Computed values

Mg3PtAl3Ge2 (P-62m) / r2SCAN / imaginary part of the dielectric constant due to interband transitions at 0.5 eV 2.9 / imaginary part of the dielectric constant due to interband transitions at 0.75 eV 13 / imaginary part of the dielectric constant due to interband transitions at 1 eV 17 / imaginary part of the dielectric constant due to interband transitions at 1.25 eV 12 / imaginary part of the dielectric constant due to interband transitions at 1.5 eV 20 / imaginary part of the dielectric constant due to interband transitions at 2 eV 29
TaOs3Be8 (P3m1) / r2SCAN / imaginary part of the dielectric constant due to interband transitions at 0.5 eV 60 / imaginary part of the dielectric constant due to interband transitions at 0.75 eV 45 / imaginary part of the dielectric constant due to interband transitions at 1 eV 35 / imaginary part of the dielectric constant due to interband transitions at 1.25 eV 29 / imaginary part of the dielectric constant due to interband transitions at 1.5 eV 25 / imaginary part of the dielectric constant due to interband transitions at 2 eV 25
Sc5Mg2RhPt2 (P4/mbm) / r2SCAN / imaginary part of the dielectric constant due to interband transitions at 0.5 eV 91 / imaginary part of the dielectric constant due to interband transitions at 0.75 eV 54 / imaginary part of the dielectric constant due to interband transitions at 1 eV 32 / imaginary part of the dielectric constant due to interband transitions at 1.25 eV 25 / imaginary part of the dielectric constant due to interband transitions at 1.5 eV 23 / imaginary part of the dielectric constant due to interband transitions at 2 eV 18
AgAu2 (I41/amd) / r2SCAN / imaginary part of the dielectric constant due to interband transitions at 3 eV 7.0 / imaginary part of the dielectric constant due to interband transitions at 5 eV 4.3
Ba2In2Ge (C2/m) / r2SCAN / imaginary part of the dielectric constant due to interband transitions at 0.5 eV 26 / imaginary part of the dielectric constant due to interband transitions at 0.75 eV 14 / imaginary part of the dielectric constant due to interband transitions at 1 eV 15 / imaginary part of the dielectric constant due to interband transitions at 1.25 eV 18 / imaginary part of the dielectric constant due to interband transitions at 1.5 eV 17 / imaginary part of the dielectric constant due to interband transitions at 2 eV 14
Ca2Zn2Ge3 (Cmcm) / r2SCAN / imaginary part of the dielectric constant due to interband transitions at 0.5 eV 39 / imaginary part of the dielectric constant due to interband transitions at 0.75 eV 20 / imaginary part of the dielectric constant due to interband transitions at 1 eV 18 / imaginary part of the dielectric constant due to interband transitions at 1.25 eV 19 / imaginary part of the dielectric constant due to interband transitions at 1.5 eV 19 / imaginary part of the dielectric constant due to interband transitions at 2 eV 19
Pd2PtZn4 (Cmmm) / r2SCAN / imaginary part of the dielectric constant due to interband transitions at 0.5 eV 56 / imaginary part of the dielectric constant due to interband transitions at 0.75 eV 52 / imaginary part of the dielectric constant due to interband transitions at 1 eV 55 / imaginary part of the dielectric constant due to interband transitions at 1.25 eV 33 / imaginary part of the dielectric constant due to interband transitions at 1.5 eV 21 / imaginary part of the dielectric constant due to interband transitions at 2 eV 11
Ba6Ag5Bi (Immm) / r2SCAN / imaginary part of the dielectric constant due to interband transitions at 0.5 eV 36 / imaginary part of the dielectric constant due to interband transitions at 0.75 eV 20 / imaginary part of the dielectric constant due to interband transitions at 1 eV 13 / imaginary part of the dielectric constant due to interband transitions at 1.25 eV 15 / imaginary part of the dielectric constant due to interband transitions at 1.5 eV 13 / imaginary part of the dielectric constant due to interband transitions at 2 eV 9.6
Y2B5 (C2/c) / r2SCAN / imaginary part of the dielectric constant due to interband transitions at 0.5 eV 44 / imaginary part of the dielectric constant due to interband transitions at 0.75 eV 32 / imaginary part of the dielectric constant due to interband transitions at 1 eV 24 / imaginary part of the dielectric constant due to interband transitions at 1.25 eV 20 / imaginary part of the dielectric constant due to interband transitions at 1.5 eV 16 / imaginary part of the dielectric constant due to interband transitions at 2 eV 13
CaAgSi (Imm2) / r2SCAN / imaginary part of the dielectric constant due to interband transitions at 0.5 eV 17 / imaginary part of the dielectric constant due to interband transitions at 0.75 eV 11 / imaginary part of the dielectric constant due to interband transitions at 1 eV 6.1 / imaginary part of the dielectric constant due to interband transitions at 1.25 eV 7.0 / imaginary part of the dielectric constant due to interband transitions at 1.5 eV 9.5 / imaginary part of the dielectric constant due to interband transitions at 2 eV 13
Sc5Ir4In (P4/mmm) / r2SCAN / imaginary part of the dielectric constant due to interband transitions at 3 eV 11 / imaginary part of the dielectric constant due to interband transitions at 5 eV 16
ScZrRhCu (F-43m) / r2SCAN / imaginary part of the dielectric constant due to interband transitions at 3 eV 11 / imaginary part of the dielectric constant due to interband transitions at 5 eV 14
Ca3Rh2In3 (P-62m) / r2SCAN / imaginary part of the dielectric constant due to interband transitions at 3 eV 8.1 / imaginary part of the dielectric constant due to interband transitions at 5 eV 3.6
Ni4In3Ga2 (C2/m) / r2SCAN / imaginary part of the dielectric constant due to interband transitions at 3 eV 14 / imaginary part of the dielectric constant due to interband transitions at 5 eV 9.2
TiRhPt2 (P4/mmm) / r2SCAN / imaginary part of the dielectric constant due to interband transitions at 3 eV 28 / imaginary part of the dielectric constant due to interband transitions at 5 eV 6.4
HfNiGa4 (Cmcm) / r2SCAN / imaginary part of the dielectric constant due to interband transitions at 0.5 eV 58 / imaginary part of the dielectric constant due to interband transitions at 0.75 eV 54 / imaginary part of the dielectric constant due to interband transitions at 1 eV 49 / imaginary part of the dielectric constant due to interband transitions at 1.25 eV 41 / imaginary part of the dielectric constant due to interband transitions at 1.5 eV 36 / imaginary part of the dielectric constant due to interband transitions at 2 eV 32
IrPdSn4 (P4/mmm) / r2SCAN / imaginary part of the dielectric constant due to interband transitions at 0.5 eV 50 / imaginary part of the dielectric constant due to interband transitions at 0.75 eV 27 / imaginary part of the dielectric constant due to interband transitions at 1 eV 21 / imaginary part of the dielectric constant due to interband transitions at 1.25 eV 22 / imaginary part of the dielectric constant due to interband transitions at 1.5 eV 21 / imaginary part of the dielectric constant due to interband transitions at 2 eV 22
Pd5Ge (C2/m) / r2SCAN / imaginary part of the dielectric constant due to interband transitions at 0.5 eV 68 / imaginary part of the dielectric constant due to interband transitions at 0.75 eV 47 / imaginary part of the dielectric constant due to interband transitions at 1 eV 37 / imaginary part of the dielectric constant due to interband transitions at 1.25 eV 31 / imaginary part of the dielectric constant due to interband transitions at 1.5 eV 23 / imaginary part of the dielectric constant due to interband transitions at 2 eV 16
Ca2LaZn2Ga2 (R-3m) / r2SCAN / imaginary part of the dielectric constant due to interband transitions at 3 eV 7.2 / imaginary part of the dielectric constant due to interband transitions at 5 eV 7.3
YRhGaAl4 (P4/mmm) / r2SCAN / imaginary part of the dielectric constant due to interband transitions at 0.5 eV 26 / imaginary part of the dielectric constant due to interband transitions at 0.75 eV 23 / imaginary part of the dielectric constant due to interband transitions at 1 eV 19 / imaginary part of the dielectric constant due to interband transitions at 1.25 eV 17 / imaginary part of the dielectric constant due to interband transitions at 1.5 eV 21 / imaginary part of the dielectric constant due to interband transitions at 2 eV 21
SrAu (Pnma) / r2SCAN / imaginary part of the dielectric constant due to interband transitions at 3 eV 5.4 / imaginary part of the dielectric constant due to interband transitions at 5 eV 4.4
Sr3Ga2SnSi (Imm2) / r2SCAN / imaginary part of the dielectric constant due to interband transitions at 0.5 eV 3.1 / imaginary part of the dielectric constant due to interband transitions at 0.75 eV 4.4 / imaginary part of the dielectric constant due to interband transitions at 1 eV 11 / imaginary part of the dielectric constant due to interband transitions at 1.25 eV 11 / imaginary part of the dielectric constant due to interband transitions at 1.5 eV 10 / imaginary part of the dielectric constant due to interband transitions at 2 eV 13
SrPd4Al6 (P-6m2) / r2SCAN / imaginary part of the dielectric constant due to interband transitions at 0.5 eV 97 / imaginary part of the dielectric constant due to interband transitions at 0.75 eV 79 / imaginary part of the dielectric constant due to interband transitions at 1 eV 51 / imaginary part of the dielectric constant due to interband transitions at 1.25 eV 31 / imaginary part of the dielectric constant due to interband transitions at 1.5 eV 20 / imaginary part of the dielectric constant due to interband transitions at 2 eV 12
Ca2Au7Al12 (P-3) / r2SCAN / imaginary part of the dielectric constant due to interband transitions at 0.5 eV 83 / imaginary part of the dielectric constant due to interband transitions at 0.75 eV 57 / imaginary part of the dielectric constant due to interband transitions at 1 eV 47 / imaginary part of the dielectric constant due to interband transitions at 1.25 eV 30 / imaginary part of the dielectric constant due to interband transitions at 1.5 eV 27 / imaginary part of the dielectric constant due to interband transitions at 2 eV 19